* BeZnSe2 in P3m1, neutral Be vacancy, 36-atom cell, from the pure elements: DFT (r2SCAN) (remark: doubtful: it includes the strain energy of another functional's geometry) E_f 3.54 eV
* Al3AsSb2 in Cm, neutral Sb vacancy, under -1% of biaxial strain in the (001) plane, 30-atom cell, from the pure elements: PET-OMat-S (machine-learned potential) E_f 3.02 eV
* wurtzite GaN in P63mc, neutral Ga vacancy, 36-atom cell, N-rich: MACE-MPA-0 (machine-learned potential) E_f 4.85 eV
* Al₅GaAs₂Sb₄ in C2, No. 5, neutral vacant Al site (VAl) (site 5 of 5), 36-site supercell, all Δμ = 0 relative to the elemental phases: DFT (LDA) (remark: doubtful) E_f 2.74 eV
* PbSi₂C₃ in P6₃mc, No. 186, neutral Si antisite on the Pb site (SiPb), 36-site supercell, all Δμ = 0 relative to the elemental phases: PET-OMat-S (machine-learned potential) E_f -4.66 eV
* CsLaS₂ in R3̄m, No. 166, neutral vacant S site (VS), +2% biaxial strain in the (0001) plane of the ordered structure, 28-atom supercell, referenced to the pure elements: PBE+D3(BJ) (remark: doubtful: it includes the strain energy of another functional's geometry) E_f 5.39 eV
* InGa₇Se₈ in P3m1, No. 156, neutral H interstitial (Hᵢ), 48-site supercell, all Δμ = 0 relative to the elemental phases: PBE+D3(BJ) (remark: doubtful) E_f 1.81 eV
* HfNbTi₂O₈ in Cmm2, No. 35, neutral vacant O site (VO) (site 1 of 4), 24-site supercell, all Δμ = 0 relative to the elemental phases: DFT-PBEsol E_f 6.34 eV
* rutile GeO2 in P42/mnm, neutral O vacancy, 24-atom cell, O-rich: SevenNet-l3i5 (machine-learned potential) E_f 4.23 eV
* Ga₂AlAs₂Sb in P3m1, No. 156, neutral interstitial Al (Alᵢ), 24-site supercell, all Δμ = 0 relative to the elemental phases: DFT (LDA) (remark: doubtful) E_f 2.09 eV
* GeSi2O6 in C2, neutral Ge vacancy, 36-atom cell, from the pure elements: DFT (LDA) (remark: doubtful: it includes the strain energy of another functional's geometry) E_f 13.07 eV
* germanium in P4₃2₁2, No. 96, neutral vacancy (VGe) (site 2 of 2), 24-site supercell, all Δμ = 0 relative to the elemental phases: DFT (LDA) (remark: doubtful: it includes the strain energy of another functional's geometry) E_f 2.12 eV
* GeSiO₄ in I4̄, No. 82, neutral vacant Si site (VSi), 30-site supercell, all Δμ = 0 relative to the elemental phases: DFT (r2SCAN) E_f 12.83 eV
* ThGeSe in I4/mmm, neutral Th vacancy, 30-atom cell, from the pure elements: DFT-PBEsol (remark: doubtful) E_f 5.07 eV
* MnP-type palladium monogermanide in Pnma, No. 62, neutral Ge antisite on the Pd site (GePd), Ge-rich case, periodic cell with 32 atoms: DFT-PBEsol E_f 1.36 eV
* Ru5CuAl6 in Cmmm, neutral Ru vacancy (site 2 of 3), 24-atom cell, from the pure elements: WC (remark: doubtful: it includes the strain energy of another functional's geometry) E_f 1.33 eV
* 1T-TiS2 in P-3m1, neutral S interstitial, under +1% of biaxial strain in the (0001) plane, 27-atom cell, Ti-rich: rev-vdW-DF2 E_f 3.87 eV
* Ge₅C in P3m1, No. 156, neutral H interstitial (Hᵢ), C-rich case, periodic cell with 24 atoms: DFT (r2SCAN) E_f -0.35 eV
* magnesium metavanadate in Amm2, No. 38, neutral vacant O site (Va_O) (1-fold site), 36-site supercell, all Δμ = 0 relative to the elemental phases: DFT-PBEsol E_f 3.70 eV
* Ti₂SiGe in C2/m, No. 12, neutral vacant Ge site (VGe), +2.4% biaxial strain in the (001) plane of the ordered structure, 36-atom supercell, referenced to the pure elements: DFT-PBE E_f 1.37 eV
* SnHfO₄ in Cmmm, No. 65, neutral vacant O site (VO) (next to 2 Hf and 1 Sn), 24-site supercell, all Δμ = 0 relative to the elemental phases: DFT-PBEsol (remark: doubtful) E_f 4.83 eV
* HfTiGe2O8 in Immm, neutral O vacancy (next to 1 Ge, 1 Hf and 1 Ti), 36-atom cell, from the pure elements: DFT-PBEsol (remark: doubtful: it includes the strain energy of another functional's geometry) E_f 4.54 eV
* Cd₂Zn₂S₃Se in P3m1, No. 156, neutral S antisite on the Se site (SSe), 32-site supercell, all Δμ = 0 relative to the elemental phases: MACE-MPA-0 (machine-learned potential) E_f -0.19 eV
* molybdenum mononitride in P6₃/mmc, No. 194, neutral vacant N site (VN), N-rich case, periodic cell with 32 atoms: DFT-PBE E_f 1.24 eV